Simulation summary

Task: estimate the r2SCAN+rVV10 result for the polar Pca2₁ phase of Hf0.5Zr0.5O2 with 9.38 cat.% Ti (zero stress, single Zr15Hf14Ti3O64 SQS, homogeneous polarization switching via Pbcm, O ions crossing the cation planes).
Answer: mean anion shift relative to the cation sublattice 0.725 Å and effective anion charge averaged over the switching path -2.04 e

Task: estimate the HSE06 on r2SCAN geometries result for an O atom (bonded to 1 In, 1 Ga and 1 Zn; 2.19 Å from the defect) at an O vacancy holding one H (charge -1; as H on metal; the missing O was bonded to 1 Ga and 3 Zn; nearest metals Ga at 1.7 Å, Zn at 1.8 Å, Zn at 2.1 Å, Ga at 3.7 Å and In at 3.7 Å) in InGaZnO4 in a low-density amorphous state at 4.75 g/cm³ (remark: such values missed their lab check; a learned potential made the glass; it may ionize in a larger cell; metals trap two of the electrons, and in HSE06 such forms are almost never as stable as charge +1).
Answer: ¹⁷O quadrupolar coupling constant C_Q 5.08 MHz